N6 Ta4 Ti1 (P6_322, no. 182), gap: HSE06, wavelength: 248, period: 100, width: 30, height: 240
functional: Meep, on r2SCAN
remark: a lower bound
wire-grid PER at 248 nm: 63.8 dB

alpha-nitrogen trifluoride (Pnma, no. 62)
functional: HSE
computed Eg (direct): 9.22 eV